Q: What does DFT-PBEsol give for the (112̄0) face of CoNi (space group P6̄m2, No. 187) (7.3 Å film)?
A: The density of states N(E) averaged over approximately E_F ± 0.2 eV is 1.428 states/eV per atom, the electron spin polarization in an energy window around E_F is -73.50 % and the maximum local spin moment is 1.971 Bohr magnetons.

Q: What does DFT-PBEsol give for the (112̄0) face of ScSnO₂ (space group R3̄m, No. 166) (4.8 Å film)?
A: The density of states N(E) averaged over approximately E_F ± 0.2 eV is 0.174 states/eV per atom.

Q: What does mTASK give for Ba2NiGe (space group R3m)?
A: The density of states N(E) averaged over approximately E_F ± 0.2 eV is 0.727 states/eV per atom and the avg. Fermi velocity v_F is 2.894 10⁵ m/s.

Q: What does rVV10 give for a 2D sheet of VTeSe₄ (space group C2/m, No. 12) (4 layers)?
A: The density of states N(E) averaged over approximately E_F ± 0.2 eV is 0.376 states/eV per atom, the electron spin polarization in an energy window around E_F is 71.71 % and the maximum local spin moment is 1.325 Bohr magnetons.

Task: estimate the DFT-PBEsol result for MoMn2Al (space group Fm-3m).
Answer: density of states N(E) averaged over approximately E_F ± 0.2 eV 0.790 states/eV per atom, avg. Fermi velocity v_F 2.477 10⁵ m/s, electron spin polarization in an energy window around E_F -69.52 % and maximum local spin moment 0.640 Bohr magnetons

Task: estimate the DFT-PBEsol result for the (001) face of MoPd₂ (space group Cmcm, No. 63) (11.1 Å film).
Answer: density of states N(E) averaged over approximately E_F ± 0.2 eV 0.805 states/eV per atom

Q: What does DFT-HSE06 give for Nb₂WMoC₄ (space group P3m1, No. 156)?
A: The density of states N(E) averaged over approximately E_F ± 0.2 eV is 0.345 states/eV per atom.

Q: What does DFT-HSE06 give for the (112̄0) face of YRh₂PdGa₄ (space group R3̄m, No. 166) (6.3 Å film)?
A: The density of states N(E) averaged over approximately E_F ± 0.2 eV is 0.424 states/eV per atom.